Relaxed structures from a DFT study of an O vacancy near the interface of amorphous Al2O3 on ZnO(11-20)

They can include metastable forms and reference structures, such as a clean host or a free molecule. Learned potentials proposed many of the starting structures, and made any amorphous part.

A reaction's end (Al50H2O138Zn64, charge +2), relaxed in r2SCAN:
254
Lattice="11.2082 0 0 0 10.4233 0 0 0 24.4161" pbc="T T T"
Zn 7.549 2.71 0.293
O 3.951 7.19 0.539
O 9.616 1.782 0.616
Zn 9.543 10.24 0.634
O 7.553 4.626 0.674
Zn 3.834 5.194 0.655
O 2.004 9.856 0.744
O 7.563 10.091 0.658
Zn 1.881 2.659 0.836
O 1.878 4.653 0.788
Zn 2.006 7.945 0.793
O 3.792 2.114 0.889
Zn 9.303 5.26 0.946
O 9.459 7.279 0.859
Zn 7.645 7.985 0.895
Zn 3.742 0.113 1
O 6.723 2.113 2.202
Zn 6.652 5.217 2.246
Zn 10.346 2.548 2.279
O 4.742 4.678 2.308
Zn 4.832 7.821 2.29
O 10.396 9.786 2.345
Zn 1.043 10.414 2.323
Zn 6.722 0.167 2.365
O 1.027 1.975 2.394
Zn 4.892 2.719 2.436
O 10.416 4.541 2.363
O 1.132 7.208 2.428
O 6.681 7.21 2.379
Zn 10.485 7.831 2.441
O 4.885 9.81 2.36
Zn 1.036 5.258 2.498
O 9.466 1.969 3.927
Zn 7.616 2.641 3.868
O 7.588 4.609 3.913
O 3.906 7.216 3.919
O 2.033 9.818 3.949
O 7.623 9.794 3.919
O 3.9 1.977 3.955
Zn 2.027 2.583 3.978
O 2.028 4.56 4.012
Zn 3.874 5.243 3.974
Zn 9.459 5.181 3.991
O 9.488 7.157 3.99
Zn 7.626 7.811 3.988
Zn 2.049 7.852 4.03
Zn 3.904 10.42 3.976
Zn 9.483 10.419 3.96
O 6.702 1.958 5.502
Zn 10.427 2.571 5.529
Zn 6.687 5.195 5.542
O 1.082 1.948 5.579
Zn 4.843 2.595 5.565
O 10.432 4.545 5.576
O 4.819 4.571 5.567
Zn 1.083 5.182 5.623
O 1.099 7.157 5.61
O 6.697 7.167 5.597
Zn 4.84 7.797 5.556
Zn 10.439 7.782 5.585
O 4.851 9.769 5.556
O 10.434 9.758 5.557
Zn 1.084 10.399 5.561
Zn 6.711 10.404 5.553
O 9.504 1.914 7.149
Zn 7.644 2.55 7.117
O 7.634 4.525 7.142
Zn 3.901 10.386 7.149
O 3.902 1.939 7.166
Zn 2.04 2.568 7.166
O 2.033 4.539 7.224
Zn 9.499 5.147 7.196
Zn 3.893 5.175 7.191
O 3.909 7.148 7.175
O 9.503 7.122 7.189
Zn 2.045 7.773 7.214
Zn 7.645 7.768 7.201
O 2.041 9.747 7.157
O 7.648 9.741 7.158
Zn 9.508 10.364 7.178
Zn 10.447 2.518 8.74
Zn 4.881 2.561 8.742
Zn 6.691 5.151 8.732
O 4.861 9.738 8.74
O 1.113 1.922 8.796
O 6.729 1.894 8.751
O 4.826 4.533 8.814
O 10.45 4.488 8.804
Zn 1.102 5.134 8.844
O 1.125 7.11 8.844
O 6.716 7.122 8.835
Zn 10.472 7.739 8.763
Zn 4.854 7.767 8.776
O 10.452 9.713 8.795
Zn 6.729 10.338 8.783
Zn 1.095 10.368 8.75
Zn 7.672 2.529 10.324
Zn 2.114 2.576 10.327
O 7.636 4.502 10.323
O 2.049 9.697 10.322
Zn 3.889 10.393 10.297
O 9.517 1.812 10.361
O 3.969 1.952 10.377
Zn 3.918 5.139 10.442
Zn 9.515 5.072 10.422
O 3.963 7.112 10.41
O 9.549 7.061 10.365
Zn 2.105 7.731 10.407
Zn 7.678 7.673 10.431
O 7.674 9.643 10.381
Zn 9.532 10.25 10.432
O 2.031 4.547 10.492
Zn 10.577 2.363 11.86
O 4.875 9.73 11.862
O 1.236 1.772 11.971
O 6.767 1.803 11.996
Zn 4.887 2.53 12.027
O 10.514 4.31 12.011
Zn 6.795 5.101 12.007
Zn 10.474 7.563 11.999
Zn 4.873 7.737 12.04
Zn 1.189 10.197 12.003
Zn 6.761 10.199 12.027
O 4.887 4.54 12.118
O 10.491 9.586 12.108
Zn 1.139 5.128 12.196
O 6.739 7.112 12.244
O 1.215 7.183 12.195
O 7.979 4.06 13.109
O 9.173 6.466 13.087
O 2.583 9.456 13.202
O 3.687 1.605 13.318
O 9.331 1.463 13.407
Al 2.122 2.399 13.418
Al 7.763 2.362 13.366
O 2.465 4.164 13.387
O 3.741 6.803 13.384
O 7.958 9.391 13.393
Al 4.113 10.312 13.429
Al 9.631 4.8 13.536
Al 7.879 7.575 13.583
Al 2.276 7.779 13.555
Al 3.992 5.044 13.658
Al 9.684 9.933 13.728
O 0.231 5.526 14.242
O 0.695 2.793 14.364
O 5.437 9.883 14.411
O 9.938 8.302 14.584
O 11.048 0.238 14.674
O 6.91 1.778 14.794
Al 10.448 1.968 14.788
O 4.932 4.088 14.832
O 9.583 3.687 14.962
Al 11.109 7.036 15.056
O 1.328 8.097 15.07
Al 1.368 4.331 15.249
O 7.57 7.26 15.34
Al 6.831 10.412 15.263
O 2.867 5.528 15.607
Al 0.969 9.8 15.727
O 2.375 0.289 15.921
Al 6.127 2.988 15.854
O 8.586 10.012 15.859
O 2.417 3.057 16.132
Al 8.99 8.124 16.147
Al 3.826 4.072 16.282
O 6.885 4.631 16.282
O 5.023 7.58 16.328
Al 6.356 6.364 16.384
O 10.132 1.942 16.585
O 10.306 6.883 16.604
Al 10.023 3.733 16.657
O 0.323 4.597 16.715
Al 3.109 1.505 16.946
O 4.685 2.538 16.868
O 6.269 10.262 16.932
Al 3.511 6.681 16.955
Al 9.529 0.416 17.127
O 10.957 9.721 17.282
O 7.225 2.379 17.358
O 4.553 5.271 17.485
Al 5.037 9.076 17.615
O 1.828 6.847 17.72
O 8.32 8.178 17.831
Al 7.398 4.069 17.863
Al 0.212 6.03 17.918
H 6.97 6.37 17.94
O 4.008 0.074 17.982
H 7.856 7.275 17.951
O 9.118 4.338 18.058
Al 6.707 0.965 18.268
O 4.025 7.829 18.479
O 2.177 1.62 18.58
O 8.521 0.342 18.687
Al 0.019 9.06 18.932
O 2.805 4.193 19.031
Al 4.534 4.518 19.106
O 10.732 7.366 19.139
Al 1.339 3.099 19.192
O 6.282 4.105 19.218
O 0.311 4.74 19.231
Al 2.473 7.63 19.178
O 6.222 9.506 19.235
Al 2.881 0.17 19.299
Al 7.947 9.094 19.276
O 1.726 9.231 19.331
O 10.869 2.358 19.393
Al 9.946 3.969 19.665
O 6.213 1.553 20.017
O 8.63 2.739 20.237
O 10.389 9.967 20.215
Al 9.758 1.306 20.262
O 2.19 6.631 20.521
Al 6.973 3.136 20.576
O 8.249 7.982 20.586
Al 9.817 7.013 20.66
Al 5.644 10.41 20.66
Al 2.454 4.817 20.808
O 9.469 5.268 20.84
O 3.881 10.342 20.79
O 4.292 4.764 20.858
O 1.703 3.123 20.975
O 6.929 4.429 21.803
O 11.07 7.729 21.771
O 6.68 9.736 21.913
O 10.142 1.147 22.042
Al 10.899 9.871 22.028
O 1.367 0.183 22.079
Al 5.364 5.129 22.19
O 5.504 6.895 22.176
Al 1.631 7.127 22.186
Al 7.141 7.849 22.187
Al 1.64 1.995 22.277
Al 8.695 4.96 22.491
O 1.916 5.32 22.458
Al 3.105 10.136 22.47
O 2.95 8.294 22.578
O 8.521 6.806 22.748
O 3.29 1.615 22.787
O 8.809 3.304 23.048
Al 10.122 2.288 23.422
O 4.669 4.205 23.55
Al 4.605 7.953 23.453
O 10.135 9.225 23.496
O 6.134 1.608 23.648
O 0.664 2.776 23.561
O 10.318 5.338 23.579
Al 10.22 7.374 23.596
O 4.536 9.835 23.628
Al 4.566 2.432 23.725
Al 6.374 10.204 23.691
Al 0.86 5.123 23.82
O 0.863 7.024 23.935
O 6.426 8.283 23.853

A reaction's end (Al50H2O138Zn64, charge +2), relaxed in r2SCAN:
254
Lattice="11.2082 0 0 0 10.4233 0 0 0 24.4161" pbc="T T T"
Zn 7.526 2.707 0.279
O 3.918 7.171 0.545
O 9.668 1.759 0.605
O 7.549 4.643 0.649
O 7.568 10.063 0.613
Zn 9.555 10.223 0.614
Zn 3.817 5.174 0.651
Zn 1.888 2.639 0.841
O 1.87 4.624 0.783
O 9.464 7.281 0.848
Zn 1.974 7.92 0.793
O 1.989 9.829 0.765
O 3.793 2.079 0.881
Zn 7.641 7.965 0.881
Zn 3.731 0.077 0.985
Zn 9.305 5.26 0.968
O 6.735 2.099 2.174
Zn 6.647 5.211 2.233
Zn 6.731 0.146 2.327
Zn 10.352 2.531 2.274
O 4.741 4.656 2.297
Zn 4.826 7.807 2.28
O 4.889 9.797 2.349
O 10.388 9.773 2.342
Zn 1.036 10.398 2.338
O 1.035 1.96 2.399
Zn 4.896 2.697 2.423
O 10.412 4.525 2.375
O 1.12 7.189 2.441
O 6.677 7.202 2.376
Zn 10.478 7.82 2.444
Zn 1.035 5.24 2.491
O 9.471 1.959 3.928
Zn 7.619 2.627 3.852
O 7.586 4.596 3.899
O 3.907 7.202 3.916
O 7.62 9.789 3.9
O 3.91 1.963 3.95
Zn 2.035 2.569 3.982
O 2.031 4.546 4.01
Zn 3.877 5.229 3.964
Zn 9.457 5.169 4
O 9.483 7.146 3.996
Zn 2.05 7.837 4.033
Zn 7.622 7.806 3.982
O 2.038 9.804 3.96
Zn 3.91 10.405 3.968
Zn 9.483 10.409 3.96
O 6.711 1.951 5.494
Zn 10.433 2.56 5.53
Zn 6.691 5.185 5.531
Zn 6.715 10.396 5.539
O 1.091 1.939 5.588
Zn 4.85 2.584 5.56
O 10.436 4.534 5.581
O 4.823 4.56 5.56
Zn 1.089 5.171 5.622
O 1.101 7.147 5.618
O 6.7 7.158 5.595
Zn 4.842 7.787 5.551
Zn 10.441 7.772 5.589
O 10.438 9.749 5.559
O 4.854 9.76 5.557
Zn 1.09 10.388 5.571
Zn 7.655 2.542 7.109
O 7.641 4.518 7.132
O 7.655 9.734 7.145
O 3.913 1.929 7.165
O 9.515 1.907 7.158
Zn 2.049 2.557 7.177
O 2.039 4.53 7.227
Zn 9.507 5.14 7.201
Zn 3.899 5.166 7.181
O 3.913 7.14 7.175
O 9.509 7.116 7.199
Zn 2.048 7.764 7.221
Zn 7.649 7.761 7.196
O 2.047 9.739 7.17
Zn 3.91 10.375 7.155
Zn 9.517 10.355 7.184
Zn 10.462 2.51 8.749
Zn 4.893 2.551 8.739
Zn 6.702 5.143 8.724
O 1.129 1.918 8.815
O 6.745 1.892 8.752
O 4.836 4.525 8.806
O 10.459 4.482 8.809
Zn 1.111 5.125 8.848
O 6.722 7.115 8.837
Zn 10.476 7.735 8.775
Zn 4.86 7.76 8.773
O 4.869 9.731 8.753
O 10.465 9.71 8.802
Zn 6.738 10.336 8.769
Zn 1.109 10.363 8.767
O 1.129 7.103 8.854
Zn 7.699 2.517 10.325
O 7.653 4.491 10.31
O 2.064 9.696 10.343
Zn 3.91 10.375 10.324
O 9.548 1.814 10.386
O 3.981 1.936 10.371
Zn 2.125 2.563 10.359
Zn 3.918 5.136 10.42
Zn 9.529 5.072 10.427
O 3.96 7.111 10.41
O 9.555 7.061 10.385
Zn 2.098 7.731 10.42
Zn 7.686 7.682 10.427
O 7.692 9.649 10.36
Zn 9.555 10.249 10.448
O 2.037 4.54 10.501
Zn 10.615 2.376 11.883
O 4.906 9.743 11.91
O 1.275 1.779 12.019
O 6.782 1.806 12.001
Zn 4.899 2.503 12.01
O 10.513 4.328 12.028
Zn 6.807 5.098 11.977
Zn 10.466 7.574 12.027
Zn 4.865 7.751 12.03
Zn 1.215 10.209 12.033
Zn 6.798 10.206 12.017
O 4.903 4.518 12.092
O 10.52 9.595 12.12
Zn 1.146 5.126 12.204
O 6.716 7.094 12.234
O 1.217 7.183 12.213
O 7.972 4.081 13.115
O 9.157 6.482 13.126
O 2.623 9.45 13.211
O 3.721 1.625 13.345
O 8.002 9.343 13.309
O 9.306 1.468 13.423
Al 7.751 2.386 13.382
O 2.487 4.185 13.408
O 3.752 6.8 13.387
Al 2.148 2.407 13.503
Al 4.139 10.329 13.481
Al 9.624 4.816 13.557
Al 4.031 5.049 13.599
Al 7.834 7.572 13.576
Al 2.289 7.78 13.565
Al 9.676 9.936 13.732
O 0.651 2.844 14.326
O 0.218 5.545 14.261
O 5.464 9.945 14.491
O 9.951 8.32 14.617
O 11.051 0.25 14.663
O 6.864 1.875 14.821
Al 10.44 1.979 14.779
O 4.98 4.257 14.883
O 9.548 3.709 14.987
Al 11.119 7.057 15.079
O 1.346 8.112 15.082
Al 1.345 4.36 15.236
Al 6.81 0.109 15.37
O 7.497 7.308 15.366
O 2.783 5.575 15.672
Al 0.987 9.826 15.716
O 2.386 0.356 15.818
O 8.569 10.056 15.825
Al 6.131 3.111 15.905
O 2.452 3.062 15.992
Al 8.955 8.123 16.118
Al 3.793 4.156 16.284
O 4.919 7.67 16.286
Al 6.217 6.444 16.387
O 6.888 4.784 16.457
O 10.178 1.941 16.561
O 10.28 6.844 16.598
Al 10.019 3.714 16.674
O 0.334 4.552 16.745
Al 3.106 1.545 16.903
O 4.669 2.658 16.898
Al 3.413 6.746 16.963
Al 9.589 0.403 17.111
O 6.314 10.301 17.053
O 7.238 2.441 17.309
O 11.019 9.717 17.272
O 4.548 5.376 17.485
Al 4.95 9.134 17.587
O 1.724 6.882 17.751
O 3.927 0.104 17.907
Al 7.442 4.049 17.942
Al 0.174 5.988 17.918
O 8.585 8.273 17.878
O 9.15 4.368 18.089
H 6.613 6.774 18.113
Al 6.982 1.002 18.29
H 9.382 7.79 18.315
O 3.912 7.872 18.419
O 2.143 1.641 18.519
O 8.699 0.593 18.632
O 2.781 4.206 18.95
Al 7.275 8.009 19.019
Al 11.177 9.087 18.961
Al 4.514 4.501 19.063
O 10.562 7.375 19.132
Al 1.317 3.102 19.168
O 6.264 4.08 19.239
Al 2.41 7.656 19.192
O 6.045 9.201 19.211
Al 2.846 0.193 19.266
O 0.308 4.766 19.277
O 10.866 2.373 19.406
O 1.681 9.253 19.358
Al 9.954 3.946 19.712
O 6.294 1.43 19.971
Al 9.683 1.259 20.141
O 8.601 2.76 20.22
O 10.4 9.959 20.262
O 2.167 6.635 20.518
O 8.01 7.606 20.516
Al 6.951 3.088 20.604
Al 5.669 10.281 20.577
Al 9.722 6.939 20.742
O 3.885 10.341 20.74
O 4.256 4.745 20.815
Al 2.42 4.824 20.765
O 1.738 3.114 20.932
O 9.463 5.192 20.907
O 6.881 4.395 21.818
O 11.025 7.6 21.778
O 6.652 9.63 21.888
O 10.114 1.201 22
Al 10.879 9.976 22.026
O 1.364 0.213 22.076
Al 5.305 5.085 22.177
O 5.437 6.847 22.189
Al 1.594 7.095 22.192
Al 7.073 7.766 22.202
Al 1.645 2.018 22.256
O 1.896 5.291 22.435
Al 3.102 10.134 22.425
Al 8.662 4.925 22.546
O 2.91 8.29 22.565
O 3.288 1.608 22.766
O 8.529 6.807 22.752
O 8.742 3.262 23.078
Al 10.108 2.296 23.402
O 0.658 2.831 23.525
O 4.632 4.171 23.544
Al 4.555 7.932 23.455
O 10.175 9.225 23.469
O 6.126 1.572 23.618
O 10.292 5.285 23.602
Al 10.238 7.364 23.585
O 4.515 9.814 23.605
Al 4.561 2.397 23.715
Al 6.36 10.162 23.654
Al 0.84 5.037 23.795
O 0.854 6.974 23.942
O 6.381 8.232 23.866

A reaction's end (Al50H2O138Zn64, charge +2), relaxed in r2SCAN:
254
Lattice="11.2082 0 0 0 10.4233 0 0 0 24.4161" pbc="T T T"
Zn 7.574 2.7 0.29
O 3.959 7.185 0.535
O 9.664 1.795 0.638
O 7.583 4.63 0.634
Zn 3.855 5.191 0.646
O 7.588 10.093 0.64
Zn 9.569 10.247 0.64
O 1.9 4.657 0.779
Zn 2.01 7.932 0.789
O 2.009 9.841 0.772
O 3.82 2.1 0.875
Zn 1.921 2.67 0.859
O 9.478 7.274 0.858
Zn 7.666 7.983 0.888
Zn 3.748 0.097 0.984
Zn 9.328 5.261 0.97
O 6.749 2.111 2.187
Zn 6.674 5.209 2.219
Zn 10.375 2.546 2.315
O 4.765 4.666 2.293
Zn 4.847 7.818 2.281
O 4.9 9.808 2.35
Zn 1.054 10.409 2.345
Zn 6.739 0.161 2.352
O 1.056 1.973 2.401
Zn 4.913 2.707 2.431
O 10.435 4.537 2.378
O 1.138 7.205 2.427
O 6.695 7.202 2.365
Zn 10.495 7.835 2.447
O 10.403 9.789 2.36
Zn 1.056 5.258 2.494
O 3.914 1.969 3.945
O 9.481 1.963 3.949
Zn 7.631 2.634 3.867
O 7.603 4.602 3.891
O 3.912 7.209 3.901
O 7.628 9.79 3.911
Zn 2.041 2.576 4.003
O 2.042 4.554 4.01
Zn 3.889 5.236 3.956
Zn 9.471 5.178 4.005
O 9.495 7.154 3.99
Zn 2.057 7.846 4.032
Zn 7.633 7.806 3.977
O 2.038 9.813 3.973
Zn 3.911 10.412 3.966
Zn 9.489 10.412 3.982
O 6.712 1.95 5.495
O 4.828 4.559 5.549
Zn 6.696 5.184 5.522
Zn 4.841 7.789 5.543
Zn 6.712 10.395 5.547
O 1.093 1.944 5.601
Zn 4.85 2.584 5.562
Zn 10.435 2.562 5.561
O 10.441 4.536 5.585
Zn 1.092 5.173 5.624
O 1.1 7.15 5.606
O 6.697 7.156 5.577
Zn 10.442 7.778 5.591
O 4.849 9.761 5.553
O 10.431 9.755 5.586
Zn 1.083 10.394 5.584
Zn 7.651 2.537 7.117
O 7.641 4.512 7.12
O 3.897 7.136 7.149
Zn 3.888 10.375 7.141
O 3.902 1.927 7.154
O 9.512 1.904 7.18
Zn 2.038 2.555 7.21
O 2.034 4.529 7.228
Zn 9.506 5.136 7.209
Zn 3.893 5.163 7.165
O 9.5 7.112 7.186
Zn 2.036 7.764 7.219
Zn 7.642 7.757 7.181
O 2.025 9.741 7.19
O 7.641 9.73 7.152
Zn 9.502 10.352 7.219
O 6.728 1.88 8.746
Zn 4.875 2.542 8.736
Zn 6.7 5.13 8.713
O 4.836 9.724 8.739
O 1.122 1.918 8.845
Zn 10.452 2.5 8.786
O 4.832 4.516 8.786
O 10.446 4.474 8.816
Zn 1.095 5.119 8.847
O 1.11 7.099 8.839
O 6.697 7.103 8.802
Zn 10.459 7.735 8.765
Zn 4.839 7.754 8.751
Zn 6.71 10.325 8.773
Zn 1.067 10.365 8.782
O 10.425 9.707 8.85
Zn 7.705 2.478 10.315
O 7.651 4.454 10.289
Zn 3.828 10.377 10.278
O 9.555 1.794 10.417
O 3.944 1.932 10.353
Zn 2.078 2.54 10.441
Zn 3.883 5.127 10.372
Zn 9.522 5.057 10.446
O 9.528 7.046 10.352
O 3.916 7.1 10.371
Zn 2.059 7.742 10.413
Zn 7.666 7.677 10.383
O 7.662 9.645 10.364
O 1.981 9.707 10.383
O 2.015 4.527 10.496
Zn 9.531 10.229 10.531
O 4.844 9.74 11.837
Zn 6.778 5.054 11.934
O 6.756 1.804 11.99
Zn 10.6 2.346 11.957
Zn 4.863 2.486 11.986
O 10.501 4.311 12.045
Zn 10.439 7.592 11.985
Zn 4.838 7.761 11.972
Zn 6.746 10.188 12.014
O 1.28 1.796 12.126
O 4.864 4.512 12.065
O 6.681 7.044 12.131
Zn 1.105 10.244 12.084
Zn 1.118 5.104 12.189
O 1.168 7.163 12.183
O 10.428 9.564 12.254
O 7.955 4.112 13.126
O 9.204 6.487 13.081
O 2.549 9.475 13.205
O 3.673 6.869 13.332
O 7.914 9.246 13.298
O 9.274 1.528 13.409
O 3.731 1.633 13.352
Al 7.721 2.415 13.362
O 2.464 4.219 13.426
Al 4.084 10.323 13.404
Al 3.978 5.146 13.5
Al 7.793 7.473 13.484
Al 2.195 7.81 13.53
Al 9.623 4.808 13.577
Al 2.172 2.415 13.695
Al 9.51 9.863 13.942
O 0.183 5.537 14.309
O 0.585 2.847 14.381
O 5.424 9.904 14.369
O 10.984 0.216 14.688
O 6.78 1.896 14.771
Al 10.37 1.955 14.807
O 5.026 4.78 14.901
O 9.715 8.211 14.892
O 1.229 8.114 15.046
O 9.518 3.727 15.052
O 7.374 6.863 15.123
Al 11.04 7.037 15.132
Al 6.77 0.085 15.226
Al 1.326 4.367 15.241
O 8.529 10.359 15.551
O 2.591 2.981 15.707
Al 0.928 9.812 15.722
O 2.344 0.322 15.793
O 2.705 5.539 15.757
Al 5.96 6.043 15.932
Al 6.293 2.901 16.099
Al 3.83 4.161 16.204
Al 8.728 7.418 16.215
O 4.921 7.534 16.245
O 6.905 4.572 16.529
O 10.138 1.899 16.625
O 10.249 6.539 16.643
Al 10.086 3.678 16.709
Al 3.158 1.481 16.817
O 4.694 2.64 16.787
O 0.457 4.404 16.852
O 6.254 10.255 16.878
Al 9.504 0.302 16.98
Al 3.428 6.7 16.988
O 10.982 9.694 17.246
O 7.293 2.255 17.471
O 4.586 5.316 17.462
Al 5.026 9.033 17.489
O 7.881 7.784 17.632
O 3.979 0.053 17.841
O 1.751 6.898 17.758
Al 7.514 3.927 18.027
Al 0.225 5.963 17.981
O 9.205 4.289 18.133
Al 6.825 0.761 18.316
O 2.224 1.668 18.441
O 3.972 7.861 18.426
O 8.52 0.018 18.498
Al 11.189 9.094 18.921
O 2.84 4.221 18.953
Al 7.836 8.755 19.018
Al 4.577 4.534 19.086
O 10.661 7.398 19.122
Al 2.899 0.198 19.203
Al 1.394 3.109 19.152
Al 2.44 7.693 19.184
O 6.184 9.456 19.165
O 6.303 4.021 19.272
O 1.706 9.293 19.304
O 0.378 4.77 19.352
H 5.687 6.865 19.426
O 10.943 2.377 19.458
H 6.304 6.458 19.522
Al 10.013 3.958 19.741
O 6.297 1.457 20.03
O 8.663 2.674 20.232
O 10.446 10.017 20.248
Al 9.873 1.316 20.353
O 2.218 6.666 20.512
O 8.22 7.942 20.529
Al 6.999 3.041 20.645
Al 5.664 10.335 20.628
Al 9.789 7.017 20.673
O 3.889 10.339 20.715
Al 2.449 4.838 20.757
O 4.29 4.778 20.828
O 1.815 3.09 20.926
O 9.471 5.252 20.867
O 6.933 4.388 21.82
O 11.08 7.732 21.762
O 6.663 9.682 21.907
Al 10.948 9.861 22.05
O 1.407 0.189 22.093
O 10.218 1.155 22.108
Al 5.363 5.11 22.174
O 5.515 6.872 22.189
Al 1.642 7.122 22.181
Al 7.146 7.84 22.169
Al 1.692 2.005 22.263
O 1.896 5.308 22.41
Al 3.141 10.132 22.424
Al 8.701 4.953 22.525
O 2.969 8.292 22.562
O 8.551 6.82 22.724
O 3.34 1.603 22.761
O 8.836 3.279 23.03
Al 10.174 2.313 23.456
O 0.715 2.836 23.538
O 4.67 4.192 23.536
Al 4.619 7.943 23.452
O 10.178 9.22 23.515
O 6.167 1.599 23.623
O 10.324 5.324 23.59
Al 10.247 7.37 23.599
O 4.549 9.828 23.614
Al 4.596 2.419 23.713
Al 6.388 10.187 23.678
Al 0.873 5.077 23.794
O 0.883 7.002 23.922
O 6.439 8.268 23.857
